Calculated properties

| Formula | Space group | Case | Functional | Remark | Result |
|---|---|---|---|---|---|
| WO3 | P4/nmm | -3.6% biaxial strain in the (100) plane | MS-PBEl | doubtful: the cell's symmetry or starting geometry may have kept it from a lower structure | strain-induced change in total energy 57.20 meV/atom; ⟨σ_∥⟩ (tension positive) -3.429 GPa |
| In3AlN2SbP | Cm | - | DFT-PBEsol | - | density of electronic states g(E) within roughly 0.2 eV on either side of the Fermi level 0.130 states/eV per atom |
| Rh2Zn4GeSi | P-6m2 | - | DFT-r2SCAN | - | density of electronic states g(E) within roughly 0.2 eV on either side of the Fermi level 0.185 states/eV per atom |
| Mg2HgZnTe4 | R3m | - | DFT (LDA) | - | atomic volume 31.4 Å³/atom |